Simulation summary

Compound; Space group; System; Theory; Remark; Result
β-Si3N4; -; O_N-O_i associate, 3-fold Si-coordinated N site, mean distance 1.73 Å, total magnetic moment 1 μB for q = 0 and 0 μB for q = -1; DD-r2SCAN + one-dimensional multiphonon theory with HSE06 coupling; "from an extrapolated curve; near or past the s-wave limit, so it only shows fast capture; such values missed their lab check badly, and real capture can be far faster"; hole capture cross-section σ_p at 300 K via direct multiphonon emission, defect charge q = -1 before capture 2.2e-13 cm²
h-BN; P63/mmc; B on N's site next to Mg on B's site, at the measured lattice, charge +3; r2SCAN meta-GGA; -; "B Bader charge averaged over 2 atoms located 2.8 Å from the center of the defect 2.21 e; atoms-in-molecules (AIM) charge of one nitrogen atom 3.2 Å from the defect's center -2.27 e; B Bader charge averaged over 2 atoms located 3.6 Å from the center of the defect 2.21 e"
gaseous Cr(CO)4(OH2); -; name: aquatetracarbonylchromium; ωB97M-V//ωB97X-D3(BJ); a ground state's spin is unsure; change in cation energy upon geometry optimization from the neutral structure -0.65 eV
isolated Co atom on Ir(111) precovered with 1/4 monolayer of C; -; -; DFT (PBEsol); "the same calculation in r2SCAN+rVV10 missed its lab check on metal adatoms; the added element's arrangement is assumed"; E_ads (vs. isolated atom, negative = bound) -6.981 eV
wurtzite AlN; -; Si_Al-V_Al associate, charge 0, spin 1, about C1 symmetry, nucleus: Al with 4 N at 1.87 to 1.89 Å, 1.89 Å from the atom with the most spin; r2SCAN on HSE06 geometries; -; "²⁷Al nuclear quadrupole coupling constant (NQCC) 3.48 MHz; spin density integrated over the atom's Voronoi cell 0.001 electrons"
bond-breaking step CCO* → C2* + oxygen adatom on rhodium (211) with a preadsorbed CHC density of 3.7 nm⁻²; -; surface cell area 1.07 nm²; RPBE//rev-vdW-DF2; not checked against measurements; reaction energy with each species adsorbed separately 1.47 eV
alpha-cristobalite SiO2 (101) surface carrying 4.9 × 10¹⁴ single silanols/cm²; -; "band of the bend of OH bonded to Si (mixed with the Si-O stretch of OH bonded to Si; the higher in wavenumber of 2 such; one mode per cell) at the reacting site before the step O-HfCl3* + iPrOH → O-HfCl2(OiPr)* + HCl (earlier: HfCl4 binds at O-H and loses Cl as HCl), cell area 1.6 nm²"; DFT (PBEsol); "not checked against measurements; rough, from few k-points"; sum of the two in-plane components of the infrared intensity per cell 200 km/mol
amorphous LaAlO3; -; one Kr atom, at one cell's bottleneck, centred 1.81 Å from the nearest atom of the undisturbed glass, closest contact Kr to O 2.56 Å; r2SCAN+rVV10; "not checked against measurements; a learned potential made the glass; bonds of the glass change; what the saddle joins is unconfirmed; the barrier is only a lower bound for its path; a lower path may be missing"; "energy barrier for permeation from the gas phase to the highest saddle point on the most favourable path through the glass 3.30 eV; E_a for diffusion (highest transition state on the easiest route through the glass vs. the most stable site) 2.27 eV; zero-point energy correction to the permeation barrier 0.02 eV"